According to r2SCAN+DMFT at 600 K, Ti2CaO4 (space group Cmcm, #63) (double counting: following, bands: r2scan, kelvin: 600) has a DMFT fractional weight of one magnetic ion species in the states at the poorer gap edge of 0.00 %.

At the r2SCAN+rVV10 level, a (1 1 0)-oriented C12H8N4S2 surface (space group P21/c, #14) shows a specific surface energy of 0.16 J/m².

According to DFT (r2SCAN), Cr3V13Ta4B16 (space group Pmmm, #47) (remark: the magnetic order is undecided) has a magnetization M of 0.03 Bohr magnetons per atom.

At the DFT (r2SCAN) level, a (2 1 1)-oriented NiSr2O4 surface (space group Fd-3m, #227) shows a specific surface energy of 0.09 J/m².

According to DFT (r2SCAN), FeHfSi3 (space group P63/mmc, #194) has a volumetric mass density of 7.43 g cm⁻³, an E_compound − E_competing phases of 403 meV per atom, an atomisation energy per atom of 5.12 eV per atom and a DOS(EF) of 0.50 per eV per atom.

At the r2SCAN+rVV10 level, Sb2Se2S (space group R-3m) shows a formation energy of -0.28 eV per atom.

According to r2SCAN+U, V4FeMgO12 (space group P2/m, #10) has a formation energy of -2.36 eV per atom.

At the DFT (r2SCAN) level, RbN (space group C2/m, #12) shows a maximum local magnetic moment of 0.13 μB, a saturation magnetization of 0.00 T, a magnitude of the spin polarisation of the Fermi-level density of states of 0.00 % and a ferromagnetic stabilization energy relative to the lowest competing magnetic order of -9 meV per magnetic atom.

According to derived from r2SCAN and from the RPA on formation and cohesion (on r2SCAN's orbitals), Al2GaNi4 (space group I4/mmm, #139) has an abs(ΔEf(RPA) − ΔEf(DFT)) of 0.02 eV per atom.

According to hybrid DFT (HSE06), Zn2AsI (space group I-42d, #122) has a theoretical electronic band gap of 2.14 eV.

At the r2SCAN+rVV10 level, Ir3Bi4O12 (space group P21/c, #14) (ISPIN = 1) shows a volume of 13.5 Å^3/atom.

According to DFT (r2SCAN), ZnCu2V (space group P4/mmm, #123) has a maximum local magnetic moment of 1.55 μB, a saturation magnetization of 0.00 T, a magnitude of the spin polarisation of the Fermi-level density of states of 0.00 % and a ferromagnetic stabilization energy relative to the lowest competing magnetic order of -144 meV per magnetic atom.